Calculated properties

According to optB88-vdW//rev-vdW-DF2, the reaction cyclo[CCCHCHCH]* → CHCHCCCH* on Co/Si-terminated CoSi2(110) (remark: not checked against measurements; the surface itself rearranges) has a surface reaction energy ΔE, each adsorbate in its own cell of 0.62 eV. At the r2SCAN+rVV10 level, the reaction Hf(CF3COO)3* + F* → Hf vacancy + HfF(CF3COO)3(g) at a top Hf atom (originally bonded to 6 F; already out on the surface, 6.3 Å from its lattice site) on fluorinated monoclinic HfO2(-111), with 18.3 F per nm² (in a rebuilt form of the surface, 1.31 nm² cell) (remark: not checked against measurements; includes a rearrangement of the surface; the surface has many rebuilt forms, and lower ones may exist; the surface is metastable, as it has a lower form) shows a desorption energy of the volatile etch product of 4.15 eV. According to r2SCAN+rVV10, the reaction O(surface) + Cl2(g) → 2 Cl(surface) + 1/2 O2(g) on initially clean, siloxane-terminated α-quartz SiO2(0001) with 1.4 O/nm² replaced by Cl (2 Cl per O) (in-plane supercell area: 1.44 nm2) (remark: not checked against measurements; a rebuilt layer, which a real surface needn't reach) has an average ΔE of reaction over the coverage range from zero to the present coverage of 0.67 eV. At the r2SCAN+rVV10 level, a surface Pt atom (bonded to H and 9 Pt, and to Si of the adsorbate; 0.1 Å above the adsorbate-free surface's top heavy atom) beside reacted SiH3(NiPr2) (split into C6H14NSi (on Pt) and 3 × H (on Pt)) on Pt(111) (clean surface) (areal coverage of 0.94 per square nanometer) (remark: other products may be lower) shows a Pt-H bond distance of 1.86 Å, a minimum bond distance r_min(Pt–Pt) of 2.81 Å, a length of the longest platinum–platinum bond of 2.89 Å and a length of the Pt-Si bond to the adsorbed species of 2.31 Å. At the LDA on r2SCAN+rVV10 geometries level, a shorted capacitor of polar (Pca21) Hf0.5Zr0.5O2 (001) between O-ended IrO2(100) electrodes (8 cation planes thick, ordered alloy, rutile IrO2 strained to fit the film, abrupt single-domain model, polarization counted from cubic fluorite, with 1 O removed for each outermost cation at its top interface, polarized toward the top interface) (remark: not checked against measurements; some inner layers became tetragonal or distorted; an electrode reconstructed; the reference film became distorted at an interface; includes any change in the interface's reconstruction) shows an energy relative to the stoichiometric interface (O2 reference at 0 K, uncorrected) of 3.89 eV per O removed. At the r²SCAN level, Mn substituting for Ir at the coincidence interface of IrAl(110) with Ta-terminated WC-type TaN(0001) (one solute atom per 1.14 nm², matched at 9:16 surface cells, rotated by 5.9°, TaN strained by -0.4% and -4.2%) (remark: this method missed its lab check; an idealized interface, with no sites tried inside the TaN; the host has moments that may be an artifact; the conductor would break within itself first) shows a Rice-Wang strengthening energy per solute atom (positive = strengthening, negative = embrittling), solute remaining on the TaN surface of 0.21 eV and a ΔW_sep (solute on the TaN fracture surface) of 0.03 J/m². At the optB88-vdW//rev-vdW-DF2 level, the reaction Al(CH3)(Cp)* → Al(Cp)* + CH3* on Al/Cu-terminated θ-CuAl2(101) (remark: the same calculation in rev-vdW-DF2 missed its lab check) shows an E_a from the adsorbed reactant of 0.60 eV. At the rev-vdW-DF2 level, H2O on Ru(10-15) with 1.2 dmpd nm⁻² preadsorbed (1.69 nm² cell, dmpd: 2,4-dimethylpentadienyl) (remark: this method missed its lab check on clean surfaces) shows an adsorption energy E_ads (negative = bound) of -0.81 eV. At the ωB97X-D3(BJ) level, the gas-phase ligand-exchange reaction MoH2(O)Cl2 + SiH4 → MoH3(O)Cl + SiH3Cl shows a length of the reacting Mo–Cl bond in the first reactant of 2.27 Å, a Mayer's bond order for the reacting molybdenum-chlorine bond in the first-listed reactant of 1.02, a Hirshfeld charge of Mo in the first reactant of 0.71 e, a Si–H interatomic distance for the bond undergoing reaction in the second reactant of 1.48 Å, a MBO(Si–H) for the reacting bond in the second reactant of 0.96 and a Hirshfeld atomic charge q(Si) in the second reactant of 0.29 e. At the r²SCAN level, C on O's site next to Y on Zr's site in monoclinic ZrO2 [P21/c] (charge -1, on the O site with 4 Zr at 2.15 to 2.27 Å) shows a net atomic charge from Bader analysis for one O atom 2.9 Å from the center of the defect of -1.37 e, a net atomic charge from Bader analysis for one Zr atom 3.0 Å from the center of the defect of 2.58 e, an average Bader charge of 2 O atoms 3.1 Å from the defect center of -1.31 e, an average Bader charge of 2 O atoms 3.4 Å from the defect center of -1.33 e, a net atomic charge from Bader analysis for one O atom 3.5 Å from the center of the defect of -1.30 e and a net atomic charge from Bader analysis for one O atom 3.6 Å from the center of the defect of -1.34 e. According to ωB97M-V/SMD//B3LYP-D4 with no outer waters, the aqueous [Mn(C6H4O2)2(H2O)]²⁻ ion (distorted trigonal bipyramidal, sextet, ligand bound by 4 phenolic O; ligand, in any protonation state: catecholate) has a HOMO energy level (E_HOMO) of -6.826 eV, an orbital energy of the possibly diffuse LUMO of 0.910 eV, a solvation energy from a continuum solvent model of -707.6 kJ mol⁻¹ and a dipole moment about the center of mass of 3.54 D. According to PBE0-D3(BJ)/SMD//B3LYP-D4, the aqueous cleavage of the In-N bond of InF2(H2O)-NHIn(OH)2(H2O) (a cluster model of InN) by HCl (3 further explicit waters, etchant at 1 mol/L, its parts already together, a path on which the metal first binds the new group) (remark: this method missed its lab check; the metal has fewer neighbors than in many solids, so may react far more easily than its film; the metal may hold too few waters; ωB97M-V's barriers on metals are below measured ones; forms with a further bridge, which can be much lower, were left out) has a largest free energy barrier at 25 °C measured from the reactants or any preceding minimum of 69.1 kJ mol⁻¹ and a log10(k_Eyring/s⁻¹) per bond at 25 °C with 1 mol/L pre-associated etchant of 0.7. According to HSE06-D3(BJ)//r2SCAN+rVV10, the etch step (*Si)SiI3 + I2(g) → *SiI + SiI4(g) (I2 breaking the last Si-Si back bond; once the site has reacted with 2 HI) on (111) surface of silicon with every outermost atom terminated by a single hydrogen atom (lateral cell size: 1.15 nm²) (remark: its k-points omit Γ, so the gap may be too wide) has a calculated electronic gap of the starting thin slab model, counting surface states of 1.82 eV, an E_HOMO − E_vac of the slab before reaction of -5.66 eV and an E_LUMO − E_vac of the slab before reaction of -3.83 eV. According to r2SCAN + T-matrix and Boltzmann transport, interstitial Na in MgO [Fm-3m] (charge +1, no free-carrier scattering, 1e20 defects/cm³) (remark: this method missed its lab check on dopants that give free carriers; the defect's scattering is probably a little low; may not be converged in the phonon mesh) has a phonon thermal conductivity at room temperature including only the defect's force-constant perturbation and not its mass of 34.0 W/(m·K). At the rev-vdW-DF2 level, SiH3Cl* dissociation into SiH2Cl* and H* on the Si-terminated (112) surface of tetragonal WSi2 with 12.1 preadsorbed F atoms per nm² (periodic surface cell of 1.24 square nanometres) (remark: not checked against measurements; the surface itself rearranges; an adsorbed state may be short-lived; the layer rearranges into a higher form than its reference, and a lower one may exist; the layer has a lower arrangement that the search missed; the search may have missed a lower arrangement of the layer; may include a further rebuilding of the surface) shows a surface reaction energy ΔE, each adsorbate in its own cell of -0.41 eV. According to DD-r2SCAN, Cl substituting for O complexed with an Al monovacancy in α-Al2O3 (most favourable atomic arrangement for each defect charge) (remark: the supercell may bias an open shell's anisotropy; not checked against measurements) has a strain derivative of the defect formation energy, dE_f/dε, for biaxial tension in the (001) plane, q = -1, E_F at the VBM of -295 meV/%, a minimum ∂E_form/∂ε over orientations, uniaxial tension along [100] with lateral relaxation, charge state -1, Fermi level at E_v of -171 meV/% and a formation energy change per unit tensile strain under [100] uniaxial stress, highest value over orientations, q = -1, E_F at the valence band maximum of -36 meV/%.